First-principles data

Within r²SCAN, Ni6Pt5Cu (Immm) is found to have a Ni 3d orbital occupancy per atom of 8.7, a band center ε_3d − E_F of occupied Ni states of -2.04 eV, a Pt 5d orbital occupancy per atom of 9.0, a band center ε_5d − E_F of occupied Pt states of -3.77 eV, a Cu 3d orbital occupancy per atom of 9.7 and a band center ε_3d − E_F of occupied Cu states of -2.74 eV. orthorhombic Al₅CuPtLa (Imm2, orthorhombic) was studied in r²SCAN, where its La 5d orbital occupancy per atom equals 2.2, its band center ε_5d − E_F of occupied La states equals -2.53 eV, its La 4f orbital occupancy per atom equals 0.2, its band center ε_4f − E_F of occupied La states equals -1.64 eV, its Pt 5d orbital occupancy per atom equals 9.0 and its band center ε_5d − E_F of occupied Pt states equals -4.67 eV. triclinic C₁₃H₁₀ClN₃OS (P1̄, triclinic) was studied in r2SCAN+rVV10, where its N 2p orbital occupancy per atom equals 3.5, its N 2p-band center vs. VBM (occupied states) equals -5.39 eV, its S 3p orbital occupancy per atom equals 4.4, its S 3p-band center vs. VBM (occupied states) equals -1.18 eV, its Cl 3p orbital occupancy per atom equals 5.1 and its Cl 3p-band center vs. VBM (occupied states) equals -3.53 eV. orthorhombic RhCu₂Ge (Fmmm, orthorhombic) was studied in r²SCAN, where its Ge 4p orbital occupancy per atom equals 3.0 and its band center ε_4p − E_F of occupied Ge states equals -4.83 eV. orthorhombic LiCN (Pnma, orthorhombic) was studied in r²SCAN, where its C 2p orbital occupancy per atom equals 2.4, its C 2p-band center vs. VBM (occupied states) equals -0.98 eV, its N 2p orbital occupancy per atom equals 3.8 and its N 2p-band center vs. VBM (occupied states) equals -1.78 eV. triclinic C₈H₁₈Cl₃O₅Pr (P1̄, triclinic) was studied in r2SCAN+rVV10, where its Pr 5d orbital occupancy per atom equals 1.2, its Pr 5d-band center vs. VBM (occupied states) equals -2.18 eV, its H 1s orbital occupancy per atom equals 0.7, its H 1s-band center vs. VBM (occupied states) equals -4.90 eV, its C 2p orbital occupancy per atom equals 2.7 and its C 2p-band center vs. VBM (occupied states) equals -5.02 eV. orthorhombic RuY₇S₅ (Cmc2₁, orthorhombic) was studied in r²SCAN, where its Y 4d orbital occupancy per atom equals 2.1, its Ru 4d orbital occupancy per atom equals 7.5, its band center ε_4d − E_F of occupied Ru states equals -1.77 eV, its S 3p orbital occupancy per atom equals 4.6 and its band center ε_3p − E_F of occupied S states equals -5.32 eV. Within r²SCAN, orthorhombic ZnAuAg₆ (Amm2, orthorhombic) is found to have an Ag 4d orbital occupancy per atom of 9.9, a band center ε_4d − E_F of occupied Ag states of -4.83 eV, an Au 5d orbital occupancy per atom of 9.8, a band center ε_5d − E_F of occupied Au states of -4.49 eV, a Zn 3d orbital occupancy per atom of 10 and a band center ε_3d − E_F of occupied Zn states of -7.61 eV.